Computed values

film of Y4C5(010) [Pbam] on GaN(0001)A [P6_3mc]; r2SCAN+rVV10; shortest distance across the interface: 2.03 Å; interfacial dipole energy: -0.41 eV
film of Cu(111) [Fm-3m] on BeF2(10-10) [P3_121]; r2SCAN+rVV10; shortest distance across the interface: 2.18 Å
film of LaGa2(10-12) [P6/mmm] on SiC(100) [F-43m]; r2SCAN+rVV10; shortest distance across the interface: 2.02 Å
film of BiPO4(10-10) [P3_121] on GeS(100) [Pnma]; r2SCAN+rVV10; shortest distance across the interface: 2.84 Å
P-62m TaN(10-10) on P63/mmc InSe(0001); r2SCAN+rVV10; shortest distance across the interface: 2.60 Å; interfacial dipole energy: -0.44 eV
film of Cu2ZnSnS4(100) [I-4] on AlGaAs2(001) [P-4m2] [zincblende (100)]; r2SCAN+rVV10; shortest distance across the interface: 2.32 Å
film of MoSi2(001) [I4/mmm] on BAs(100) [F-43m]; r2SCAN+rVV10; shortest distance across the interface: 2.02 Å; interfacial dipole energy: -0.11 eV
film of NiSb(10-10) [P6_3/mmc] on GeO2(10-10) [P3_121]; r2SCAN+rVV10; shortest distance across the interface: 1.97 Å; interfacial dipole energy: -1.06 eV
film of Fe(110) [Im-3m] on BiFeO3(11-20) [R3c]; r2SCAN+rVV10; shortest distance across the interface: 1.91 Å; interfacial dipole energy: 1.19 eV